[r²SCAN] Ti5Ir6In (Cmmm): mean atomic volume = 15.2 Å³ per atom
[r²SCAN] Y4PtSe3 (I4/mmm): yttrium 4d occupation number per atom = 2.1, band center ε_4d − EF of occupied Y states = -3.12 eV, platinum 5d occupation number per atom = 9.0, band center ε_5d − EF of occupied Pt states = -3.40 eV, selenium 4p occupation number per atom = 4.6, band center ε_4p − EF of occupied Se states = -4.71 eV
[r²SCAN] Ti2AuN MAX phase: N(EF) with SOC = 0.35 per eV per atom
[r²SCAN] Ru4Al3Ge (Pmmm): average partial charge on ruthenium by Bader partitioning = -1.64 e, average partial charge on aluminum by Bader partitioning = 2.08 e, average partial charge on germanium by Bader partitioning = 0.31 e